Simulation summary

- orthorhombic CaSn₃S₄ (Cmmm, No. 65): DFT-r2SCAN sunlight absorbed by an opaque piece 59 %, daylight through a 10 nm film 31 %, width of hyperbolic range 0.00 eV, mean interband ε2 from 800 to 2500 nm 6.0
- tetragonal Ti₂FeAl₂ (I4₁/amd, No. 141): DFT-r2SCAN sunlight absorbed by an opaque piece 41 %, daylight through a 10 nm film 19 %, width of hyperbolic range 0.00 eV, mean interband ε2 from 800 to 2500 nm 39
- orthorhombic Y₄GeSiC (Cmcm, No. 63): DFT-r2SCAN sunlight absorbed by an opaque piece 55 %, daylight through a 10 nm film 28 %, width of hyperbolic range 0.00 eV, mean interband ε2 from 800 to 2500 nm 18
- SrMgGe (P-62m): DFT-r2SCAN sunlight absorbed by an opaque piece 48 %, daylight through a 10 nm film 17 %, width of hyperbolic range 0.00 eV, mean interband ε2 from 800 to 2500 nm 4.4
- TiPS (Immm): DFT-r2SCAN sunlight absorbed by an opaque piece 53 %, daylight through a 10 nm film 25 %, width of hyperbolic range 0.00 eV, mean interband ε2 from 800 to 2500 nm 14
- CePdP (P63/mmc): DFT-r2SCAN sunlight absorbed by an opaque piece 55 %, daylight through a 10 nm film 27 %, width of hyperbolic range 0.00 eV, mean interband ε2 from 800 to 2500 nm 6.7
- hexagonal Sr₂AgAuBi₂ (P6̄m2, No. 187): r2SCAN+rVV10 sunlight absorbed by an opaque piece 53 %, daylight through a 10 nm film 15 %, width of hyperbolic range 0.00 eV, mean interband ε2 from 800 to 2500 nm 8.6
- Ag3TeSe (R-3m): r2SCAN+rVV10 sunlight absorbed by an opaque piece 60 %, daylight through a 10 nm film 64 %, width of hyperbolic range 1.12 eV, mean interband ε2 from 800 to 2500 nm 18
- hexagonal Sc₂IrGa₃ (P6₃/mmc, No. 194): DFT-r2SCAN sunlight absorbed by an opaque piece 47 %, daylight through a 10 nm film 21 %, width of hyperbolic range 0.00 eV, mean interband ε2 from 800 to 2500 nm 30
- monoclinic Eu₂Zn₂P₃ (C2/m, No. 12): DFT-r2SCAN sunlight absorbed by an opaque piece 66 %, daylight through a 10 nm film 45 %, width of hyperbolic range 0.00 eV, mean interband ε2 from 800 to 2500 nm 9.0
- rhombohedral ThPuP₂ (R3̄m, No. 166): DFT-r2SCAN sunlight absorbed by an opaque piece 56 %, daylight through a 10 nm film 46 %, width of hyperbolic range 0.00 eV, mean interband ε2 from 800 to 2500 nm 29
- KCd4As3 (R-3m): r2SCAN+rVV10 sunlight absorbed by an opaque piece 63 %, daylight through a 10 nm film 47 %, width of hyperbolic range 0.00 eV, mean interband ε2 from 800 to 2500 nm 3.5
- trigonal SrCaAu₂Sb₂ (P3̄m1, No. 164): r2SCAN+rVV10 sunlight absorbed by an opaque piece 54 %, daylight through a 10 nm film 19 %, width of hyperbolic range 0.00 eV, mean interband ε2 from 800 to 2500 nm 7.8
- trigonal copper indium sulfide (P3m1, No. 156): DFT-r2SCAN sunlight absorbed by an opaque piece 75 %, daylight through a 10 nm film 57 %, width of hyperbolic range 0.00 eV, mean interband ε2 from 800 to 2500 nm 2.4
- monoclinic Ba₃Al₂Sb₄ (C2/m, No. 12): r2SCAN+rVV10 sunlight absorbed by an opaque piece 63 %, daylight through a 10 nm film 36 %, width of hyperbolic range 0.00 eV, mean interband ε2 from 800 to 2500 nm 2.9
- orthorhombic PdUSe₃ (Pnma, No. 62): DFT-r2SCAN sunlight absorbed by an opaque piece 59 %, daylight through a 10 nm film 32 %, width of hyperbolic range 0.00 eV, mean interband ε2 from 800 to 2500 nm 12